Simulation summary

Q: What does DD-PBE0 on HSE06 geometries give for Be on Si's site next to Sc on Si's site in 4H-SiC [P63mc] (4H polytype, charge -2, spin 1/2, on the hexagonal site of Si and the quasi-cubic site of Si, about Cs symmetry, nucleus: Be with 4 C at 1.87 to 1.92 Å, part of the defect, 1.88 Å from the atom with the most spin)?
A: The isotropic ⁹Be hyperfine coupling a is 3.07 MHz, the axial ⁹Be hyperfine coupling b (A∥ = a + 2b) is -0.83 MHz, the quadrupole coupling eQVzz/h of ⁹Be is 0.30 MHz and the net spin on the atom (in its Voronoi cell) is 0.009 electrons.

Q: What does r2SCAN on HSE06 geometries give for substitutional beryllium complexed with substitutional germanium in cubic diamond (C) (charge -1, spin 1/2, about C3v symmetry, nucleus: Be with 3 C at 1.61 Å and 1 Ge at 1.88 Å, part of the defect, 1.88 Å from the atom with the most spin)?
A: The isotropic ⁹Be hyperfine coupling a is -21.7 MHz, the axial ⁹Be hyperfine coupling b (A∥ = a + 2b) is -4.18 MHz, the quadrupole coupling eQVzz/h of ⁹Be is 1.87 MHz and the net spin on the atom (in its Voronoi cell) is 0.196 electrons.

Q: What does PBEsol on HSE06 geometries give for a beryllium dopant on a boron site complexed with a beryllium dopant on a boron site in hexagonal BN (at the measured lattice, charge -1, spin 1/2, about C2 symmetry, nucleus: Be with 3 N at 1.55 to 1.58 Å, part of the defect, 1.58 Å from the atom with the most spin, mean of 2 alike)?
A: The isotropic ⁹Be hyperfine coupling a is 3.12 MHz, the axial ⁹Be hyperfine coupling b (A∥ = a + 2b) is -1.79 MHz, the quadrupole coupling eQVzz/h of ⁹Be is 2.26 MHz and the net spin on the atom (in its Voronoi cell) is 0.020 electrons.

Task: estimate the r2SCAN on HSE06 geometries result for a lithium dopant on a gallium site complexed with beryllium in an interstitial position in GaN (charge +1, spin 1/2, about Cs symmetry, nucleus: Be with 3 N at 1.62 to 1.75 Å and 1 Li at 1.93 Å, part of the defect, 3.0 Å from the atom with the most spin).
Answer: isotropic ⁹Be hyperfine coupling a 0.36 MHz, axial ⁹Be hyperfine coupling b (A∥ = a + 2b) -0.23 MHz, quadrupole coupling eQVzz/h of ⁹Be 2.10 MHz and net spin on the atom (in its Voronoi cell) -0.004 electrons